Q: What does r²SCAN with HSE06 band edges give for Mg at an interstitial site (Mg_i) in t-zirconium(IV) oxide (under the most favourable growth conditions for the dopant, Δμ_Mg = -0.61 eV relative to the elemental phase) (remark: a lower state may be missing; not checked against measurements)?
A: The E_form at the VBM (q = +2) is -5.59 eV and the defect formation energy at mid-gap is 0.12 eV.

Task: estimate the r²SCAN with HSE06 band edges result for a Pd-on-C substitution (Pd_C) in 3C-carborundum (dopant-favourable growth limit, (Δμ_Pd, Δμ_C) = (-1.02, -0.59) eV with respect to the elements) (remark: not converged with the cell's size; the defect may not keep this charge in a larger cell; not checked against measurements).
Answer: E_form at the VBM (q = -1) 8.69 eV